Calculated properties

According to r2SCAN+rVV10 with HSE06 band edges, the Mo(110)–SnO2(110) interface has an electron injection barrier of -0.359 eV. According to r2SCAN+rVV10, the Cd2GeAs4(101)/cubic ZnS(100) interface has a work of interfacial separation of 0.580 J/m^2, a d_min (film–substrate) of 2.43 Å and an interface dipole of -0.314 eV.